Simulation summary

DFT (r2SCAN) run on VNi₂/α-Ga₂O₃ (0001) Schottky contact finished: interfacial energy = 1.54 J m⁻²
DFT (r2SCAN) run on Be/Si (111) Schottky contact finished: interfacial energy = 1.28 J m⁻²
DFT (r2SCAN) run on Ta₅Si₃/ZnO (0001) Schottky contact finished: interfacial energy = 0.35 J m⁻²
DFT (r2SCAN) run on ZrNi on AlN(000-1) finished: interfacial energy = 1.85 J m⁻²
DFT (r2SCAN) run on CoSi₂/Si (001) Schottky contact, with segregated Hf finished: interfacial energy = 0.94 J m⁻²
DFT (r2SCAN) run on Mo₂S₃/AlGaN₂ (10-10) Schottky contact finished: interfacial energy = 1.73 J m⁻²
DFT (r2SCAN) run on Zr on diamond(001) finished: interfacial energy = 2.16 J m⁻²
DFT (r2SCAN) run on MoNi₃/AlP (001) Schottky contact finished: interfacial energy = 0.79 J m⁻²